First-principles data

| formula | symmetry | system | theory | remark | result |
|---|---|---|---|---|---|
| tetragonal La$_{2}$Rh$_{4}$NiPdB$_{2}$ | I4/mmm | -1.5% uniaxial strain along [001] | MACE-MPA-0 (machine-learned potential) | without LO-TO splitting | maximum zone-center phonon frequency (no LO-TO splitting) 539 1/cm |
| hexagonal Ba$_{2}$CuZnGe$_{2}$ | P$\bar{6}$m2 | - | PBEsol | - | density of states N(E) averaged over approximately E$_{F}$ ± 0.2 eV 0.523 states/eV per atom; isotropic shear modulus μ (Hill approximation) 26.48 GPa; Young's modulus (Voigt–Reuss–Hill average) 67.18 GPa; stiffness matrix element C11 89.65 GPa; stiffness matrix element C12 41.69 GPa; stiffness matrix element C13 24.75 GPa |
| cubic In$_{4}$P$_{3}$Bi | P$\bar{4}$3m | on the lattice of In4As3Bi | r2SCAN | - | ⟨d$_{NN}$⟩ 2.694 Å; mean P-site bond distance (CN = 4) 2.669 Å |
| tetragonal MgMnSn | P4/nmm | - | PBEsol | - | lowest zone-centre optic mode frequency (negative when imaginary) 86.27 1/cm |